1. SiO2 α-quartz (0001) with 9.7 Q2 silanols per nm², subsequently modified by adding 4.2 HCl per nm², recoil ejection of H2O from the surface, 7.016 eV of recoil energy imparted along the outward normal to the entire H2O moiety, attached via 1 O–Si bond with its O lying 3.30 Å beneath the topmost atom, 1.44 nm² simulation cell, 0 K, single run: r2SCAN molecular dynamics (remark: may be off, as the trajectory didn't conserve energy well) normal component of the H2O kinetic energy after 197.91 fs 0.41 eV, normal component of the H2O kinetic energy after 220.92 fs 0.51 eV, normal component of the H2O kinetic energy after 241.45 fs 0.57 eV